Computed values

According to HSE06-D3(BJ) on r²SCAN+rVV10 geometries, an antiparallel bilayer of GaSe-type AlSe on ZrS2 midway between AbC AccA and AbC BaaB stacking (sites lettered from the bottom, anions in capitals, strained to a common lattice) (remark: not checked against measurements; sensitive to the layer spacing, which this method didn't relax) has an energy relative to AbC AccA stacking of 26.01 meV per unit cell. According to r²SCAN+rVV10, a bilayer of GaSe-type GaInS2 (S-Ga-In-S from the bottom) on ZrS2 with its upper layer shifted 7/12 of the cell's long diagonal from AbC CbbC stacking (sites lettered from the bottom, anions in capitals, strained to a common lattice, AbC AccA is at 1/3) (remark: not checked against measurements) has an energy relative to AbC AccA stacking of 16.42 meV per unit cell, a vertical separation between the closest atomic planes of neighboring layers of 3.173 Å and a dipole potential step (upper vacuum relative to lower vacuum) of -417.8 mV.